Crystal; Symmetry; System; Theory; Result; experiment
MnCoGe4; I4/m; -; r2SCAN meta-GGA; mean atomic volume 15.1 Å³ per atom; -
Sr2ZnAl3; Cm; -; r2SCAN meta-GGA; net spin moment 0.00 μ_B/atom; -
Pd6Ag2S; Fm-3m; (111) surface; r2SCAN meta-GGA; work function φ 5.15 eV; -
arsenic triselenide (As₂Se₃); #12; -; r2SCAN+rVV10; "shear modulus μ 20 GPa; Young's modulus 49 GPa"; As2Se3 (amorphous): shear modulus 7.1 GPa (ultrasonic sound velocity), Young's modulus 17.39 GPa